Computed values

Task: estimate the DFT-r2SCAN result for SrLa2Y (R3m).
Answer: calculated band gap 0.00 eV

Task: estimate the r²SCAN+rVV10 result for FrAgCu2Se2 (C2/m).
Answer: electrons per atom (filled shells, Ag 4d) 9.8, band centre from the valence band top (filled shells, Ag 4d) -4.11 eV, electrons per atom (filled shells, Cu 3d) 9.8, band centre from the valence band top (filled shells, Cu 3d) -2.03 eV, electrons per atom (filled shells, Se 4p) 4.9 and band centre from the valence band top (filled shells, Se 4p) -2.87 eV

Task: estimate the r²SCAN+rVV10 result for C10H10F6N2PPd (P-1).
Answer: volume 9.8 Å³/atom

Q: What does DFT-r2SCAN give for Sr2BiNbO6 (P4mm)?
A: The field gradient Vzz (Sr) is 5.53 ×10²¹ V/m², the field gradient's asymmetry (Sr) is 0.20, the quadrupole coupling size (Sr) is 40.8 MHz, the highest NQR line (Sr) is 6.77 MHz, the field gradient Vzz (Bi) is -35.0 ×10²¹ V/m² and the field gradient's asymmetry (Bi) is 0.00.

Task: estimate the DFT-r2SCAN result for LaNiZn2Ga (P4/mmm).
Answer: states at the Fermi level 0.25 per eV per atom

Task: estimate the DFT-r2SCAN result for CsNaZn3O4 (Cm).
Answer: electron mass (at 19° from the normal to the bc plane) 0.35 m_e and electron mass (across that direction) 0.29 m_e

Q: What does DFT-r2SCAN give for Sc3Au2Zn7 (R-3m)?
A: The width of hyperbolic range is 0.00 eV and the mean interband ε2 from 800 to 2500 nm is 41.

Task: estimate the r²SCAN+rVV10 result for C7H13ClN2O (P-1).
Answer: quadrupole coupling size (Cl) 5.97 MHz and highest NQR line (Cl) 3.12 MHz

Task: estimate the DFT-r2SCAN result for YScF6 (Fm-3m).
Answer: volume 18.4 Å³/atom

Task: estimate the DFT-r2SCAN result for Hf3Au2Al (Fd-3m).
Answer: permittivity at 633 nm (ε1) -2.3 and permittivity at 633 nm (ε2) 20

Task: estimate the DFT-r2SCAN result for Cr3FeRh6 (P21/m).
Answer: calculated band gap 0.00 eV

Task: estimate the DFT-HSE06 result for CsC6HO4Cl2·2H2O (P21/c).
Answer: calculated band gap 2.04 eV

Q: What does DFT-r2SCAN give for Mg2NiPt (I4/mmm)?
A: The reflectance (450 nm) is 58 %, the reflectance (550 nm) is 60 %, the reflectance (633 nm) is 63 % and the reflectance (650 nm) is 64 %.

Q: What does r²SCAN+rVV10 give for CsAgUSe3 (Cmcm)?
A: The mean electron effective mass is 5.30 m_e.

Q: What does DFT-HSE06 give for Li2MnF4 (P4322)?
A: The sizes of the largest moments within atomic spheres (Mn) is 4.22 μB.

Task: estimate the r²SCAN+U result for K3LiCr2Cl9 (P-3m1).
Answer: hole mass (in the ab plane) 2.7 m_e and hole mass (along c) 2.9 m_e

Task: estimate the r²SCAN+U shifted to the HSE06 gap result for LiNbO3-type FeScO3.
Answer: refractive index at long wavelengths 2.17, electronic permittivity 4.70, refractive index at 589 nm 2.25, birefringence at long wavelengths 0.062, birefringence at 589 nm 0.069 and Abbe number 19

Task: estimate the DFT-r2SCAN result for LaRhS (P-6m2).
Answer: volume 19.9 Å³/atom

Task: estimate the DFT-r2SCAN result for Mg8Pt2Au (Immm).
Answer: unscreened plasma energy of free electrons 5.71 eV, least unscreened plasma energy over polarisations 4.84 eV, lowest plasmon 12.62 eV, plasmonic quality −ε1/ε2 at 633 nm 1.2, sunlight absorbed by an opaque piece 26 % and daylight through a 10 nm film 37 %

Q: What does DFT-r2SCAN give for LaRhGeN (P4/nmm)?
A: The elastic constant (C11) is 192 GPa, the elastic constant (C12) is 102 GPa, the elastic constant (C13) is 111 GPa, the elastic constant (C33) is 277 GPa, the elastic constant (C44) is 64.5 GPa and the elastic constant (C66) is 77.2 GPa.

Q: What does DFT-r2SCAN give for HfRhAl2 (Cmcm)?
A: The resistivity times mean free path along worst axis is 28.0 ×10⁻¹⁶ Ω m².

Q: What does DFT-r2SCAN give for La4SnCSb (Cmcm)?
A: The plasma frequency is 1.86 eV, the rms Fermi velocity is 2.87 ×10⁵ m/s, the resistivity times mean free path is 43.5 ×10⁻¹⁶ Ω m², the lowest plasma frequency is 1.37 eV, the highest plasma frequency is 2.21 eV and the resistivity times mean free path along best axis is 30.7 ×10⁻¹⁶ Ω m².

Task: estimate the r²SCAN+U result for MgFeCrO4 (Imma).
Answer: elastic constant (C44) 94.9 GPa, elastic constant (C55) 94.2 GPa and elastic constant (C66) 50.6 GPa

Q: What does DFT-r2SCAN give for Y6PtSe3S2 (C2/m)?
A: The mean Bader charge (Y) is 1.76 e, the mean Bader charge (Pt) is -2.48 e, the mean Bader charge (Se) is -1.55 e and the mean Bader charge (S) is -1.71 e.